Simulation summary

With r2SCAN on r2SCAN+rVV10 geometries, we obtain for a Cl atom (bonded to Si; Cl-Si 2.11 Å; one of 3 alike) of intact adsorbed SiCl4 on Si(100)-(2×1) with every dimer capped by one NH2 and one H, the NH2 groups aligned on one side of the row (coverage 0.85 per nm²) an initial-state Bader charge of Cl (no core hole) of -0.75 e, a Bader charge on Cl in the core-hole state, including the charge of the hole of -0.04 e, a screening electrons gained by the adsorbate with the core hole (Bader count, which overstates charge transfer) of 0.15 and a spread of the Cl 2p3/2 initial-state shifts across like atoms (highest minus lowest) of 0.17 eV.